Computed values

formula  system  method  remark  ¹⁷O quadrupole coupling C_Q (eQV_zz/h) [MHz]
a-InGaZnO4 at a low density of 4.75 g/cm³  O atom (bonded to 1 In and 2 Ga at 1.84 to 2.11 Å) (the higher in coupling of 2 such), defect-free, quenched sample 5  LAK on r2SCAN geometries  such values missed their lab check; a learned potential made the glass  4.83